Calculated properties

| crystal | case | method | remark | stable charge state at the VBM of 4H-SiC [e] | stable charge state for E<sub>F</sub> at the 4H-SiC conduction band minimum [e] |
|---|---|---|---|---|---|
| C vacancy near the SiO<sub>2</sub>-covered polar faces of 4H-SiC | SiO<sub>2</sub> on C-face 4H-SiC(000-1), interface 2, 0.6 Å deep in the 4H-SiC, site with 4 Si neighbours | TASK | one site in one model; shallow levels aren't counted; the defect moves or rebonds away from this site | 2 | -2 |
| near-interface oxygen vacancy at Al<sub>2</sub>O<sub>3</sub>/4H-SiC(0001) | C-face (000-1) 4H-SiC/a-Al<sub>2</sub>O<sub>3</sub> interface 2, site 3.1 Å into the Al<sub>2</sub>O<sub>3</sub>, bonded to 3 Al | r²SCAN | one site in one model; shallow levels aren't counted; a nearby site is lower; a lower state of another sort isn't counted; a lower structure may be missing | 2 | 0.00 |